Computed values

compound  theory  remark  breaking Mo-O bond distance at the TS [Å]  modulus of the imaginary harmonic frequency of the transition structure on a rigid slab [cm-1]  net atomic Bader charges summed over the adsorbate in the transition state [e]  zero-point energy correction to the forward activation energy [eV]
MoOBr* → MoBr* + O* on the Si-terminated (10-11) surface of hexagonal MoSi2  rev-vdW-DF2  -  2.73  130  -1.45  -0.02
the reaction Mo(NH)(CO)4* → Mo(NH)(CO)3* + CO* on Mo/N-terminated β-Mo2N(001)  rev-vdW-DF2  an earlier saddle may be higher  3.31  82  -3.20  -0.05